Ti2MoC2 [C2/m] by DFT-r2SCAN → average QTAIM charge of Ti 1.60 e, average QTAIM charge of Mo 0.47 e, average QTAIM charge of C -1.84 e
Ca2RuP4 [Pbca] by DFT-r2SCAN → electron effective mass for density of states calculations 0.92 m_e, effective density of states at the conduction band edge at room temperature 2.2e+19 per cm³, energy difference between the first and second conduction bands 0.61 eV, hole effective mass 1.1 m_e, m_dh* 2.2 m_e, hole effective density of states (Nv) at room temperature 8.4e+19 per cm³
SrAgGa6 [P4/mmm] by DFT-r2SCAN → K_0 62 GPa
CsLaMo2O8 [P-3m1] by DFT-r2SCAN → electron effective mass 1.80 m_e